Within r2SCAN, Cu3Mo2O8(OH)2 (space group P-1) is found to have a Cu a-axis RMS displacement at 298 K of 0.101 Å, a square root of the b-axis mean-square displacement of Cu at 298 K of 0.095 Å, a square root of the c-axis mean-square displacement (MSD) of Cu at 298 K of 0.096 Å, a Mo a-axis RMS displacement at 298 K of 0.087 Å, a square root of the b-axis mean-square displacement of Mo at 298 K of 0.091 Å and a square root of the c-axis mean-square displacement (MSD) of Mo at 298 K of 0.085 Å.

LiClO4·H2O (space group C2/c) was studied in r2SCAN, where its Li a-axis RMS displacement at 298 K equals 0.156 Å, its square root of the b-axis mean-square displacement of Li at 298 K equals 0.160 Å, its square root of the c-axis mean-square displacement (MSD) of Li at 298 K equals 0.157 Å, its H a-axis RMS displacement at 298 K equals 0.214 Å, its square root of the b-axis mean-square displacement of H at 298 K equals 0.222 Å and its square root of the c-axis mean-square displacement (MSD) of H at 298 K equals 0.211 Å.

Within r²SCAN+U, BaLaCrO4 (space group I4mm) is found to have a square root of the c-axis mean-square displacement (MSD) of O at 298 K of 0.088 Å and an rms vibrational amplitude of oxygen in a direction perpendicular to c at 298 K of 0.094 Å.

ZnScCrS4 (space group Imma) was studied in r2SCAN, where its Zn a-axis RMS displacement at 298 K equals 0.100 Å, its square root of the b-axis mean-square displacement of Zn at 298 K equals 0.090 Å, its square root of the c-axis mean-square displacement (MSD) of Zn at 298 K equals 0.094 Å, its Sc a-axis RMS displacement at 298 K equals 0.084 Å, its square root of the b-axis mean-square displacement of Sc at 298 K equals 0.092 Å and its square root of the c-axis mean-square displacement (MSD) of Sc at 298 K equals 0.093 Å.

Within r2SCAN, SrAlTaO5 (space group C2/c) is found to have a Ta a-axis RMS displacement at 298 K of 0.062 Å, a square root of the b-axis mean-square displacement of Ta at 298 K of 0.059 Å, a square root of the c-axis mean-square displacement (MSD) of Ta at 298 K of 0.061 Å, an O a-axis RMS displacement at 298 K of 0.088 Å, a square root of the b-axis mean-square displacement of O at 298 K of 0.075 Å and a square root of the c-axis mean-square displacement (MSD) of O at 298 K of 0.090 Å.

MoO2F2 (space group Cmcm) was studied in r²SCAN+rVV10, where its F a-axis RMS displacement at 298 K equals 0.124 Å, its square root of the b-axis mean-square displacement of F at 298 K equals 0.125 Å and its square root of the c-axis mean-square displacement (MSD) of F at 298 K equals 0.100 Å.

Within r²SCAN+U, Ag2FeF5 (space group Immm) is found to have a F a-axis RMS displacement at 298 K of 0.137 Å, a square root of the b-axis mean-square displacement of F at 298 K of 0.142 Å and a square root of the c-axis mean-square displacement (MSD) of F at 298 K of 0.155 Å.

Within r²SCAN+rVV10, BaTm2Se4 (space group Pnma) is found to have a Ba a-axis RMS displacement at 298 K of 0.097 Å, a square root of the b-axis mean-square displacement of Ba at 298 K of 0.089 Å, a square root of the c-axis mean-square displacement (MSD) of Ba at 298 K of 0.100 Å, a Tm a-axis RMS displacement at 298 K of 0.092 Å, a square root of the b-axis mean-square displacement of Tm at 298 K of 0.084 Å and a square root of the c-axis mean-square displacement (MSD) of Tm at 298 K of 0.088 Å.

Within r²SCAN+U, TbVO3 (space group Pnma) is found to have an O a-axis RMS displacement at 298 K of 0.071 Å, a square root of the b-axis mean-square displacement of O at 298 K of 0.073 Å and a square root of the c-axis mean-square displacement (MSD) of O at 298 K of 0.072 Å.

Within r2SCAN, KNaNdTaO5 (space group P4/nmm) is found to have a square root of the c-axis mean-square displacement (MSD) of Ta at 298 K of 0.066 Å, an rms vibrational amplitude of tantalum in a direction perpendicular to c at 298 K of 0.069 Å, a square root of the c-axis mean-square displacement (MSD) of O at 298 K of 0.110 Å and an rms vibrational amplitude of oxygen in a direction perpendicular to c at 298 K of 0.091 Å.

NiTi4(PO4)6 (space group R-3) was studied in r²SCAN+U, where its square root of the c-axis mean-square displacement (MSD) of Ni at 298 K equals 0.068 Å, its rms vibrational amplitude of nickel in a direction perpendicular to c at 298 K equals 0.085 Å, its square root of the c-axis mean-square displacement (MSD) of Ti at 298 K equals 0.066 Å, its rms vibrational amplitude of titanium in a direction perpendicular to c at 298 K equals 0.066 Å, its square root of the c-axis mean-square displacement (MSD) of P at 298 K equals 0.073 Å and its rms vibrational amplitude of phosphorus in a direction perpendicular to c at 298 K equals 0.063 Å.

HoCo3B2 (space group P6/mmm) was studied in r2SCAN, where its square root of the c-axis mean-square displacement (MSD) of Ho at 298 K equals 0.053 Å, its rms vibrational amplitude of holmium in a direction perpendicular to c at 298 K equals 0.070 Å, its square root of the c-axis mean-square displacement (MSD) of Co at 298 K equals 0.066 Å, its rms vibrational amplitude of cobalt in a direction perpendicular to c at 298 K equals 0.054 Å, its square root of the c-axis mean-square displacement (MSD) of B at 298 K equals 0.064 Å and its rms vibrational amplitude of boron in a direction perpendicular to c at 298 K equals 0.072 Å.